Computed values

Crystal	Symmetry	System	Theory	Surface energy σ [J m-2]
HfNi2Si2	#139	(100) slab, 5.6 Å thick	DFT (PBE)	2.21